Computed values

Crystal; Space group; Functional; Calculated bandgap [eV]
Th2N2Te; I4/mmm; DFT-HSE06; 2.37